Simulation summary

When a neutral Cu interstitial in RbCu2Br3 (Cmcm) (24-atom cell) is calculated with DFT (LDA) (remark: doubtful: the moment doesn't fit the electron count, so bands are partly filled on this k-mesh), the net spin moment of the cell is 0.803 μB and the largest spin moment on one atom is 0.204 μB.
When a neutral Y vacancy in YRhPt2 (P4/mmm) (32-atom cell) is calculated with r2SCAN+SOC, the density of states within about 0.4 eV of the Fermi level is 0.881 states/eV per atom.